crystal & symmetry & system & method & remark & defect formation energy [eV] \\
\hline
AlZn$_3$Sc$_4$ & R$\bar{3}$m, no. 166 & Sc$_{\mathrm{Zn}}^{0}$ (site 1 of 2), 32-atom cell, μ$_i$ = μ$_i$(pure element) & r²SCAN & - & 2.01 \\
BiIn$_5$ & R32, no. 155 & In$_{\mathrm{Bi}}^{0}$, In-rich limit, 24-atom supercell & HSE06 & doubtful: it includes the strain energy of another functional's geometry & 0.14 \\